| compound | symmetry | system | method | remark | result |
|---|---|---|---|---|---|
| Hf3Pt2PdZnIn2 | Cm | neutral point defect Pd_Hf (6-fold site), 27-atom cell, from the pure elements | hybrid DFT (HSE06) | doubtful: it includes the strain energy of another functional's geometry | E_form 1.62 eV |
| Na2Mn3Cl8 | R-3m | point defect I_Cl (3-fold site), 1 in 16 | DFT (r2SCAN) | - | total magnetic moment per cell 30 μB; highest spin magnetic moment among all atomic sites 4.542 μB |
| Ca2Ag2BiSb | Pmc21 | - | hybrid DFT (HSE06) | - | computed E_g 0.32 eV |
| HfFe6Sn6(10-11) slab | P6/mmm | 8.1 Å film | DFT (r2SCAN) | not the ground state | surface energy 1.02 J/m2 |
| BaIr2BAs | I4mm | - | hybrid DFT (HSE06) | - | mean density of states in a window of roughly ±0.4 eV centred on E_F 0.230 states/eV per atom |
| Fr2AsOF5(100) slab | I4mm | 9.5 Å film | SCAN | - | ionization potential 6.03 eV |
| VAu8(110) slab | I4/mmm | 12.3 Å film | DFT (r2SCAN) | not the ground state; doubtful | mean density of states in a window of roughly ±0.2 eV centred on E_F 0.529 states/eV per atom; spin polarization near E_F 39.92 % |
| In5AlN5As | P3m1 | neutral point defect O_i, 36-atom cell | hybrid DFT (HSE06) | - | computed largest energy gap near the Fermi level 0.414 eV; computed HOMO-LUMO energy gap ΔE_HL 0.000 eV |
| CdZn5S4Te2 | P3m1 | point defect Bi_Te (site 1 of 2), 1 in 8 | hybrid DFT (HSE06) | doubtful: it includes the strain energy of another functional's geometry | substitution energy 2.04 eV |
| Hf2ZrPd9 | P4/mmm | - | LDA (VWN) | doubtful: the average over energy may be far from the value at the Fermi level itself, and can even change the other way | mean density of states in a window of roughly ±0.4 eV centred on E_F 0.640 states/eV per atom |
| Ti4CoCu3 | P4mm | Mg substituting for Ti (site 1 of 3), 1 in 16 | DFT (r2SCAN) | - | lattice parameter along the a axis 4.352 Å; unit cell dimension c 5.956 Å; average bond length at the dopant site (14 nearest neighbors) 2.882 Å; per-atom volume change ΔV/V_0 1.894 % |
| HgTl | Pm-3m | (110) surface, 10.6 Å film | vdW-DF | - | vacuum work function 3.11 eV |